Calculated properties

substitutional Cu on an W site at the coincidence interface between tetragonal WSi2(110) and Si-terminated cubic 3C-SiC(111), most stable site, one solute atom per 0.71 nm², matched at 4:9 surface cells, rotated by 0.2°, SiC strained by -1.7% and -2.5% / DFT (r2SCAN) (remark: an idealized interface, with no sites tried inside the SiC) / shortest Cu-Si distance from the solute: 2.45 Å / shortest Cu-W distance from the solute: 3.09 Å / shortest Cu-C distance from the solute: 3.35 Å / Bader charge of the Cu solute: -0.12 e / Voronoi volume of the Cu solute: 14.4 Å³